Simulation summary

CuAl2 (space group I4/mcm), P trapped at a vacancy of Cu, P next to 2 Cu and 8 Al, including the vacancy's formation, P taken from P2 gas, removed Cu referred to the pure element by r²SCAN (remark: not checked against measurements) -> E_sol (no ZPE) 0.07 eV, ZPE-corrected solution energy 0.08 eV